First-principles data

r2SCAN+rVV10 predicts that hexagonal GeSe has a net moment of 0.00 μB per atom.
HSE06 gives monoclinic Tl3AgTe2 [P2_1/m] a theoretical least direct gap of 0.89 eV.
r2SCAN predicts that orthorhombic Ti3ZnGa6 [Cmmm] has a volume of 15.2 Å³ per atom.
r2SCAN+rVV10 predicts that orthorhombic Na2BeGe3 [Pmmn] has a net moment of 0.00 μB per atom.
r2SCAN+U gives monoclinic K2Mo4O11 [Cc] a volume of 12.3 Å³ per atom.
r2SCAN gives tetragonal Li2CdGeSe4 [I-4] an electronic permittivity by r2SCAN of 5.32.
HSE06 predicts that rhombohedral CsK(ClO4)2 [R-3m] has a theoretical least direct gap of 8.05 eV.
r2SCAN gives orthorhombic BaSn6 [Cmcm] a theoretical band gap of 0.00 eV.
HSE06 predicts that tetragonal CuGaSnS4 [I-4] has a theoretical least direct gap of 2.09 eV.
r2SCAN+U gives Mn2O3(OH) [C2/m] a volume of 9.0 Å³ per atom.
r2SCAN predicts that Na2CdO2 [Pccn] has an energy of formation of -1.31 eV per atom.
PBEsol, quasi-harmonic to first order gives orthorhombic Na2CuAlP2 [Ibam] a mean linear thermal expansion at 300 K by PBEsol of 21.6 10⁻⁶/K, a mean Grüneisen parameter at 300 K by PBEsol of 1.50 and a thermal pressure coefficient at 300 K by PBEsol of 3.17 MPa/K.